Simulation summary

| Crystal | Symmetry | Functional | Result |
|---|---|---|---|
| KCuFeP2O8 | P21/c | r²SCAN+U | mean K Bader volume 19.8 Å^3; mean Cu Bader volume 10.4 Å^3; mean Fe Bader volume 7.6 Å^3; mean P Bader volume 2.8 Å^3; mean O Bader volume 14.8 Å^3 |
| magnesium monoxide | Pm-3m | r²SCAN | mean Mg Bader volume 4.7 Å^3; mean O Bader volume 13.3 Å^3 |
| SnRh6Sb | Fm-3m | r²SCAN | mean Rh Bader volume 15.3 Å^3; mean Sn Bader volume 14.1 Å^3; mean Sb Bader volume 15.3 Å^3 |
| TaPtZnO6 | P42nm | r²SCAN | mean Zn Bader volume 8.6 Å^3; mean Pt Bader volume 11.7 Å^3; mean Ta Bader volume 9.1 Å^3; mean O Bader volume 11.9 Å^3 |
| Cs2Se2S | Cmc21 | r²SCAN+rVV10 | mean Cs Bader volume 38.9 Å^3; mean Se Bader volume 37.9 Å^3; mean S Bader volume 29.1 Å^3 |
| trigonal barium silicide | - | r²SCAN | mean Ba Bader volume 27.5 Å^3; mean Si Bader volume 24.5 Å^3 |
| WSrO2N | P1 | r²SCAN | mean Sr Bader volume 15.7 Å^3; mean W Bader volume 9.8 Å^3; mean O Bader volume 12.3 Å^3; mean N Bader volume 12.9 Å^3 |
| Bi2Ba6IBr3 | C2/m | r²SCAN+rVV10 | mean Ba Bader volume 31.6 Å^3; mean Bi Bader volume 59.6 Å^3; mean I Bader volume 51.6 Å^3; mean Br Bader volume 41.8 Å^3 |
| calcium dioxide | Cmcm | r²SCAN | mean Ca Bader volume 12.0 Å^3; mean O Bader volume 15.0 Å^3 |
| Pt3Rh2Nb3 | Pmmm | r²SCAN | mean Nb Bader volume 12.8 Å^3; mean Rh Bader volume 16.0 Å^3; mean Pt Bader volume 18.0 Å^3 |
| Ac2AgAu3 | Pmm2 | r²SCAN | mean Ac Bader volume 25.7 Å^3; mean Ag Bader volume 24.5 Å^3; mean Au Bader volume 27.8 Å^3 |
| Zn3AuLa2Ge4 | P-4m2 | r²SCAN | mean La Bader volume 22.6 Å^3; mean Au Bader volume 23.5 Å^3; mean Zn Bader volume 15.3 Å^3; mean Ge Bader volume 21.5 Å^3 |